Computed values

C2 N4 Ti3 Zr3 (#25), ε_[010] = +2.4%, uniaxial by HSE06 -> density of electronic states g(E) within roughly 0.4 eV on either side of the Fermi level 0.262 states/eV per atom